## In₂SeS (space group P2/m, No. 10), 1 + 1 superlattice
SevenNet-l3i5 (machine-learned potential) results
remark: doubtful: it relaxed to a cell whose proportions differ from the given one's by over 8%
Debye temperature from elastic constants: 160.2 K

## PbSnIn₄Zn₂Sr₂ (space group P4mm, No. 99), 1 + 1 superlattice
DFT-PBEsol results
cell volume per atom: 26.4 Å^3/atom

## CuIr₂Ti (space group P4/mmm, No. 123)
PET-OMat-S (machine-learned potential) results
bulk modulus B0: 229 GPa

## CuPdTi₄ (space group Cmmm, No. 65)
DFT-r2SCAN results
heat of formation: -0.29 eV/atom

## CdTlAu₂Sc₄ (space group P4/mmm, No. 123), 2 + 2 superlattice
DFT-r2SCAN results
crystal density: 8.847 g/cc
average nearest-neighbor distance: 2.963 Å
average distance from Tl to its 14 nearest neighbors: 3.285 Å
average distance from Cd to its 14 nearest neighbors: 3.224 Å

## FeNi2W (space group P4/mmm)
DFT-HSE06 results
heat of formation: 0.51 eV/atom

## CaF2-type NiSi₂
DFT-r2SCAN results
lattice parameter a: 5.386 Å
crystal density: 4.883 g/cc
average nearest-neighbor distance: 2.332 Å
average distance from Si to its 4 nearest neighbors: 2.332 Å
experimental value: a = 5.395 Å (fluorite), density 4.8 g/cm³ (300 K)

## SnPb₃Te₄ (space group C2/m, No. 12)
GFN1-xTB (tight binding) results
cell volume per atom: 28.8 Å^3/atom

## Ti₆GeSb (space group C2/m, No. 12), 2 + 2 superlattice
DFT-r2SCAN results
heat of formation: -0.42 eV/atom

## AgTi (space group Pmma, No. 51)
MS2 results
magnetization M: 0.64 μB per atom

## InNb₄Ti (space group Amm2, No. 38)
PET-OMat-S (machine-learned potential) results
cell volume per atom: 18.7 Å^3/atom

## Ir₂Ti₂Gd (space group I4/mmm, No. 139)
DFT-PBEsol results
magnetization M: 1.48 μB per atom